Simulation summary

crystal & functional & remark & lg(k_fwd/s⁻¹) at 200 °C & lg(k_fwd/s⁻¹) at 300 °C & lg(k_fwd/s⁻¹) at 400 °C & log10 of the backward rate constant in site⁻¹ s⁻¹ at 300 °C and unit coverages \\
\hline
the reaction Mo(CH2CHCHCH2)2* → Mo(CH2CHCHCH2)(CH2CHCHCH)* + H* on Mo(110) & harmonic transition-state theory on RPBE//rev-vdW-DF2 & the barrier may be far too high, as the path may not begin at the reactant's lowest pose & 5.3 & 6.7 & 7.7 & 2.2 \\
decomposition step of surface-bound cyclic CH(O)CHCHCHCHCH to cyclic CCHCH(O)CHCHCH plus adsorbed H on Ru(10-15) & harmonic transition-state theory on r²SCAN+rVV10//rev-vdW-DF2 & the same calculation in rev-vdW-DF2 missed its lab check on barriers & 8.2 & 9.1 & 9.7 & 7.2 \\